Simulation summary

With RPBE + Boltzmann transport, we obtain for Heusler LiAg2In (remark: the same calculation in r2SCAN missed its lab check) a ρph(295 K) of 8.94 μΩ-cm, a ρph(373 K) of 11.4 μΩ-cm and a ρph(673 K) of 20.8 μΩ-cm.
Calculations on LaCu2 (space group P6/mmm, #191) with RPBE + Boltzmann transport with electron-phonon scattering (remark: the same calculation in r2SCAN missed its lab check) yield a ρph along the a axis at 295 K of 16.2 μΩ-cm, a phonon-limited electrical resistivity along c at 295 K of 28.1 μΩ-cm, a phonon-limited ρ (295 K, from direction-averaged σ) of 18.9 μΩ-cm and a phonon-limited electron mean free path at 295 K, calculated as ρλ divided by the phonon-limited resistivity of 6.20 nm.